DFT results

* monoclinic Ga2O3, Mg_{Ga}–Ca_{Ga} center, lowest-energy configuration for each charge state: HSE06 (remark: the pair may not be bound; not checked against measurements) transition level ε(-/2-) measured from the VBM 1.15 eV, pressure coefficient of the (-1/-2) charge transition level with respect to the valence band edge -2 meV/GPa, pressure coefficient of the (-1/-2) transition level relative to the conduction band, as depth below the CBM 49 meV/GPa
* zinc blende GaP (space group F-43m), H_{i}–S_{P} center, charge 0, C3v symmetry, local vibrational mode: the 3rd highest of 3 found about its light atoms, 2-fold degenerate, in a phonon gap: r2SCAN (remark: its lab check passed, but had no case like this) harmonic frequency shift Δω for ³⁴S relative to ³²S at the defect's sulfur site -6.8 cm^-1
* GaAs(110) with one OH on each top Ga and one H on each top As, etch step *Ga + *OH + HCl(g) + H2O(g) → *Ga-Cl + H2O(g) + H2O(g) (HCl turning OH into H2O, with H2O as the proton's relay), simulation cell with a 1.35 nm² cross-section parallel to the surface: rev-vdW-DF2//r2SCAN+rVV10 (remark: not checked against measurements; a better way to the gas may need less; a higher saddle may lie on the way; a lower path may exist; the saddle covers only a later part of the step; the saddle may be that of another motion; the surface is metastable, as it has a lower form) highest overall barrier between any state and a later state, with the desorption step counted 1.25 eV
* Hf adatom on suspended single-layer 1H-MoS2 with a single Re_Mo substitution: r2SCAN+rVV10 (remark: not checked against measurements; a lower state that displaces an atom of the sheet isn't counted) through-plane migration barrier across the sheet from the deepest site 2.28 eV
* Pca2₁ ZrO2 with Si on 3.12% and Ti on 3.12% of the cation sites, σ = 0, Zr30SiTiO64 SQS (one configuration), homogeneous P reversal through P4_2/nmc: r2SCAN (remark: the same calculation in r2SCAN+rVV10 missed its lab check; the polar phase is strongly distorted; real films switch at far lower fields) Ec,int from the path's maximum slope, forward direction 9.2 MV/cm, intrinsic coercive field from max. dE/dP along the path, backward switching 4.2 MV/cm
* a free-standing (101) film of 8 cation layers cut from polar orthorhombic (Pca21) HfO2, polar axis c, with 1 × (Cl⁻ added on the positive face and H⁺ added on the negative face) per 36 Å² cell: one-shot HSE06 on r2SCAN+rVV10 orbitals and geometries (remark: not checked against measurements; the bare film is only metastable) adsorption energy ΔE_ads of HCl on the bare slab, normalized per pair of surface charges added (negative if stabilizing) -3.559 eV
* theta-Al2O3, Hf_{Al}–Ga_{Al} center, charge 0, spin 1/2, on the Al site with 4 O at a mean 1.77 Å and the Al site with 6 O at a mean 1.93 Å, about C1 symmetry, nucleus: Al with 6 O at 1.79 to 2.01 Å, 3.06 Å from the atom with the most spin: HSE06 (remark: this charge is never the stable one; the isotropic part lacks core polarization) ²⁷Al Fermi contact coupling A_iso 63.7 MHz, ²⁷Al dipolar hyperfine coupling b (A∥ = a_iso + 2b) 2.32 MHz
* AlH(CH3)2* → Al(CH3)2* + H* step on Al-terminated Al3Ta(110) at a CH3O precoverage of 8.6 nm⁻², 1.4 nm² of surface per periodic cell: harmonic transition-state theory on RPBE//rev-vdW-DF2 (remark: the layer has a lower arrangement that the search missed; the surface itself rearranges; the layer rearranges into a higher form than its reference, and a lower one may exist; the barrier may be too low, as DFT didn't follow the whole path; any barrier to entering the layer is left out) log10 of the unblocked reaction probability per gas-surface encounter at 300 °C (no blocking by the layer) -17.9
* amorphous Si3N4 surface terminated with 4.3 NH2 and 4.3 NH per nm², etch step (*N)2(*NH)Si(OH) + H2O(g) → (*N)(*NH)Si(OH)2 + *NH (H2O breaking the Si-N back bond (to *N)), site: Si, initial bonds: O 1.64 Å, N 1.71 Å, N 1.79 Å, N 1.86 Å, bond broken: 1.86 Å, cell area: 1.16 nm²: transition-state theory on r2SCAN+rVV10 (remark: this method missed its lab check on barriers; a higher saddle may lie on the way; its edge-sharing tetrahedra may be unusually reactive; one patch of a glass that a learned potential made; one site of one small amorphous model; the surface is metastable, as it has a lower form) log10 of the elementary-step rate per free surface site in s⁻¹ from the gas at p = 1 Torr and T = 250 °C -6.4, log10 of the elementary-step rate per free surface site in s⁻¹ from the gas at p = 1 Torr and T = 600 °C -3.1, log10 of the rate constant in s⁻¹ for reaction from the adsorbed state at 25 °C -14.2, log10 of the rate constant in s⁻¹ for reaction from the adsorbed state at 250 °C -3.0, log10 of the rate constant in s⁻¹ for reaction from the adsorbed state at 600 °C 3.0
* amorphous In-Ga-Zn oxide (In:Ga:Zn = 1:4:1), In atom (with a share of the trapped electrons; neighbours O at 2.09, 2.14, 2.31 and 2.47 Å; nearest metal Ga at 2.91 Å; 2.96 Å from the defect) at interstitial H (charge -1; as a hydroxyl; nearest metals Ga at 2.4 Å, In at 2.4 Å, Ga at 2.5 Å, Zn at 2.6 Å and Ga at 2.7 Å): r2SCAN (remark: not checked against measurements; a learned potential made the glass; metals trap two of the electrons, and in HSE06 such forms are almost never as stable as charge +1; without the cell's charged background, about 0.2 eV higher per unit of positive charge; with the core hole its sign may differ) initial-state indium 1s core-electron binding energy minus its mean value in the film without defects 0.27 eV, initial-state indium 1s core-electron binding energy minus that of the same atom without the defect 0.14 eV
* a (100) superlattice of anatase TiO2 and SnO2, 2 and 1 cation planes in turn, stress-free, space group Imma, the ideal anatase cell's axes: r2SCAN+rVV10 (remark: this method missed its lab check) soft-mode frequency along the a axis 160 cm^-1, soft-mode frequency along the b axis 82 cm^-1, frequency of the soft mode polarized along c 313 cm^-1, proportion of the ionic dielectric response along a arising from the soft phonon 0.20, soft-mode fraction of the ionic dielectric tensor component ε_ion,bb 0.16, relative weight of the soft mode in the phonon part of the permittivity (E ∥ c) 0.51
* Si(100)-(2×1), with one H on each dimer atom, surface Si atom (bonded to 4 Si, and to Cu of the adsorbate; 1.1 Å below the adsorbate-free surface's top heavy atom) beside the adsorbed product of the step Si-H* + Cu(acac)2 → Si-Cu(acac)* + Hacac, coverage 0.85 per nm²: HSE06 ΔSCF on r2SCAN+rVV10 geometries (remark: its lab check passed, but had no case like this; the product may have lower forms) Si 2p3/2 BE (vs. E_vac of the adsorbate-free surface, one-point calibration to experiment) 104.15 eV, ΔBE(Si 2p3/2) vs. the substrate peak 0.24 eV
* Si(OEt)4 adsorbed on bare wurtzite ZnO(10-10), 0.54 intact molecules per nm²: rev-vdW-DF2//r2SCAN+rVV10 (remark: not checked against measurements) adsorption energy, negative when adsorption is favourable -2.35 eV
* the aqueous cleavage of the Si-Ge bond of Si(GeH3)2(OH)-GeH3 (a cluster model of SiGe) by NH2O⁻, 3 further explicit waters, etchant at 1 mol/L, associative path: B3LYP-D4/C-PCM (remark: this method missed its lab check; ωB97M-V's barriers for Ge and SiGe are far above those from measured etch rates) ΔG at 25 °C from the lower to the upper of the two points defining the ωB97M-V barrier 54.1 kJ/mol
* amorphous In-Ga-Zn-O (In:Ga:Zn = 5:1:3), 40 In atoms, pristine structure from quench run 6: HSE06 on r2SCAN geometries (remark: such values missed their lab check, which had only other elements; a learned potential made the glass) mean absolute ¹¹⁵In quadrupolar coupling constant C_Q over all sites 207 MHz, magnitude of the ¹¹⁵In quadrupole coupling constant C_Q averaged over the 20 atoms with 5 O nearest neighbors 229 MHz, magnitude of the ¹¹⁵In quadrupole coupling constant C_Q averaged over the 20 atoms with 6 O nearest neighbors 184 MHz
* reaction SiF4* → SiF3* + F* on Ru/Si-terminated CsCl-type RuSi(110) precovered with 12.3 F per nm², 0.97 nm² of surface per periodic cell: rev-vdW-DF2 (remark: this method missed its lab check on clean surfaces' barriers; the surface itself rearranges; the layer rearranges into a lower form than its reference; an adsorbed state may be short-lived; the layer has a lower arrangement that the search missed; counts from the reactant's rearranged layer; may include a further rebuilding of the surface) energy barrier for the surface reaction from the adsorbed initial state 2.10 eV
* alpha-quartz GeO2 (space group P3121), P_{Ge}–Al_{Ge} center, charge 0, atom: O with 1 P at 1.50 Å and 1 Al at 1.81 Å, 1.5 Å from the defect: PBEsol ΔSCF on r2SCAN geometries (remark: such values missed their lab check) ΔBE(O 1s) vs. defect-free bulk 0.68 eV
* reaction Ru(hfac)2(CO)2* → Ru(hfac)(CO)2* + hfac* on Ru(0001) precovered with 0.6 hfac per nm², 1.59 nm² cell, hfac: hexafluoroacetylacetonate: rev-vdW-DF2 (remark: this method missed its lab check on clean surfaces' barriers; the clean surface was searched harder than the layer; DFT didn't follow the whole path; the clean surface's value is doubtful; it binds differently on the clean surface) coverage-induced shift of the transition-state energy from its clean-surface value, both relative to the gas phase -0.02 eV
* amorphous In-Ga-Zn-O (In:Ga:Zn = 4:1:1), O atom (bonded to 3 In and 1 Zn; 2.80 Å from the defect) at an O vacancy (charge +2; the missing O was bonded to 2 In and 1 Ga; nearest metals Ga at 2.2 Å, In at 2.3 Å, In at 2.4 Å, Zn at 3.0 Å and In at 3.0 Å): r2SCAN (remark: such values missed their lab check; a learned potential made the glass; includes a lasting rearrangement of the glass) oxygen-17 quadrupolar coupling C_Q -2.91 MHz, electric field gradient asymmetry parameter 0.22
* splitting of surface-bound SiH2I2 into adsorbed SiHI2 and one hydrogen adatom on the silicon-terminated (110) face of Mo3Si precovered with 8.9 chlorine atoms per square nanometer, 1.35 nm² of surface per periodic cell: RPBE//rev-vdW-DF2 (remark: not checked against measurements; it may split as it lands; the surface itself rearranges) ΔE of reaction with adsorbates at infinite separation 1.33 eV
* hafnium at the coincidence-lattice interface of molybdenum (110) with the tantalum-terminated (0001) face of WC-type TaN, A = 1.05 nm² per solute, coincidence lattice of 15:14 surface meshes, azimuthal rotation 0.4°, TaN strained by 1.4% and -0.7%: RPBE (remark: the same calculation in r2SCAN missed its lab check; an idealized interface, with no sites tried inside the TaN) ΔW_sep per solute atom (Rice-Wang), solute on the TaN fracture surface, negative for embrittlement 0.56 eV
* SiO2 (space group P3121), cleavage fracture on (01-11) planes, alpha-quartz lattice, cleavage through a 0.94 Å gap between atomic planes, exposing oxygen on both faces: r2SCAN+rVV10 on r2SCAN geometries (remark: not checked against measurements; the indices depend on the axes' setting, which may be turned 180° about c from the usual one) unrelaxed work of separation (both surfaces combined) 6.04 J m-2, ideal cleavage strength (rigid separation, estimated at the opening where the r2SCAN stress peaks) 46.1 GPa
* GaAs (F-43m) with 6.25% of the Ga atoms replaced by Hg (1.4×10²¹ cm⁻³), periodic charge-neutral doping, pristine r2SCAN lattice constants, SOC not included: LAK on r2SCAN geometries (remark: the same calculation in HSE06 missed its lab check) doping-induced increase in optical bandgap 0.390 eV
* Mg-Ti co-doped wurtzite GaN with 16.7% Mg and 16.7% Ti on the cation sites, (0001) layer, -2% biaxial strain, one quasi-random Ga32Mg8Ti8N48 structure, lowest polarization-inversion path found with no constraint on the path, 48 formula units: HSE06 on r2SCAN+rVV10 geometries theoretical band gap (at the transition state) 2.9 eV
* supported Ta_5 cluster on bare ZrN(100), most stable flat-lying geometry: r2SCAN+rVV10 (remark: the program warned about an electronic state) min. d(Ta–Ta), intracluster 2.60 angstrom, d_min to surface N 1.99 angstrom, net atomic charge summed over the cluster, Bader method 0.17 e, net Hirshfeld spin moment of the cluster 2.7 μ_B, metal–support adhesion energy of the whole cluster, with the free cluster held in its adsorbed shape (positive if bound) 18.33 eV
* perovskite CaTiO3 with 1 K for Ca and 1 Nb for Ti in 8 formula units, one quasi-random cell, stress-free, space group P1, pseudocubic axes a ≤ b ≤ c: PBEsol (remark: the same calculation in r2SCAN+rVV10 missed its lab check; the perovskite cell's tilts and polarity may come from its cation order; the cell is polar, so this may be a frozen ferroelectric's response) soft-mode frequency along the a axis 74 cm^-1, soft-mode frequency along the b axis 91 cm^-1, frequency of the soft mode polarized along c 202 cm^-1, proportion of the ionic dielectric response along a arising from the soft phonon 0.45, soft-mode fraction of the ionic dielectric tensor component ε_ion,bb 0.33, relative weight of the soft mode in the phonon part of the permittivity (E ∥ c) 0.07
* amorphous Ta2O5 bearing 4.7 OH groups per square nanometer, surface Ta atom (bonded to 6 O; 3.8 Å below the adsorbate-free surface's top heavy atom) beside intact adsorbed MoO2Cl2, θ = 0.79 nm⁻²: PBEsol ΔSCF on r2SCAN+rVV10 geometries (remark: its lab check passed, but had no case like this; one small patch, and a learned potential made the glass; the surface is metastable, as it has a lower form; less sure for a transition metal in a compound) ΔBE(Ta 4f7/2) vs. the substrate peak -0.11 eV
* amorphous In-Zn oxide (In:Zn = 1:3), Zn atom (bonded to 4 O; 3.80 Å from the defect) at interstitial H (charge +1; as a hydroxyl; nearest metals Zn at 2.3 Å, Zn at 2.4 Å, Zn at 2.5 Å, Zn at 2.8 Å and In at 3.3 Å): r2SCAN (remark: not checked against measurements; a learned potential made the glass; includes a lasting rearrangement of the glass; without the cell's charged background, about 0.2 eV higher per unit of positive charge; with the core hole its sign may differ) initial-state zinc 1s core-electron binding energy minus its mean value in the film without defects -0.36 eV, initial-state zinc 1s core-electron binding energy minus that of the same atom without the defect -0.15 eV
* a shorted capacitor of wurtzite Al0.86B0.14N (0001) between Mo-ended MoN(0001) electrodes, 8 cation planes thick, ordered alloy with zigzag chains of the rarer cation, NiAs-type MoN strained to fit the film, single domain: PBEsol on r2SCAN+rVV10 geometries (remark: the same calculation in HSE06 missed its lab check; the electrode is strained by up to 6.4%; an interface reacted) Φn (P pointing away from the interface) 1.97 eV, electron Schottky barrier height with polarization pointing toward the interface 2.15 eV, Schottky barrier for holes ΦBp (P away from the contact) 2.45 eV, Φp (P pointing toward the interface) 2.27 eV
* 2H-AlN, Ge_{Al}–Ge_{Al} center, charge -1, spin 1/2, about Cs symmetry, nucleus: Al with 4 N at 1.85 to 1.89 Å, 5.0 Å from the atom with the most spin: r2SCAN on HSE06 geometries (remark: this charge is never the stable one; the isotropic part lacks core polarization) ²⁷Al Fermi contact coupling A_iso 14.0 MHz, ²⁷Al dipolar hyperfine coupling b (A∥ = a_iso + 2b) 0.74 MHz
* In-Ga-O in the amorphous phase (In:Ga at. ratio 1:5), Ga atom (bonded to 4 O; 2.91 Å from the defect) at interstitial H (charge -1; as a hydroxyl; nearest metals Ga at 2.4 Å, In at 2.6 Å, Ga at 2.6 Å, Ga at 2.9 Å and In at 3.2 Å): HSE06 on r2SCAN geometries (remark: such values missed their lab check; a learned potential made the glass; metals trap two of the electrons, and in HSE06 such forms are almost never as stable as charge +1; includes a lasting rearrangement of the glass) C_Q(⁷¹Ga) 12.5 MHz
* In-Ga-O in the amorphous phase (In:Ga at. ratio 2:1), 48 In atoms, pristine structure from quench run 4: r2SCAN (remark: such values missed their lab check, which had only other elements; a learned potential made the glass) mean absolute ¹¹⁵In quadrupolar coupling constant C_Q over all sites 214 MHz, magnitude of the ¹¹⁵In quadrupole coupling constant C_Q averaged over the 17 atoms with 5 O nearest neighbors 249 MHz, magnitude of the ¹¹⁵In quadrupole coupling constant C_Q averaged over the 27 atoms with 6 O nearest neighbors 191 MHz, magnitude of the ¹¹⁵In quadrupole coupling constant C_Q averaged over the 4 atoms with 7 O nearest neighbors 222 MHz